spinel cadmium chromium selenide in Fd3̄m, No. 227 / r2SCANh / elastic constant C33 100 GPa / elastic constant C44 39.4 GPa / elastic constant C66 39.4 GPa